Calculated properties

- antiparallel-oriented AlSe bilayer (GaSe-type), AbbA-BaaB, stacking listed bottom to top, anions in uppercase: rev-vdW-DF2 (remark: not checked against measurements) interlayer shear mode of rigid layers 14.3 cm-1, interlayer breathing mode of rigid layers 30.5 cm-1
- antiparallel-oriented AlTe bilayer (GaSe-type), AbbA-BaaB, stacking listed bottom to top, anions in uppercase: rev-vdW-DF2 (remark: not checked against measurements) interlayer shear mode of rigid layers 13.0 cm-1, interlayer breathing mode of rigid layers 25.0 cm-1